WO3 (tungsten(VI) oxide) (space group Pm-3m, #221) | DFT (PBE) | energy relative to the Im-3 structure 0.44 meV/atom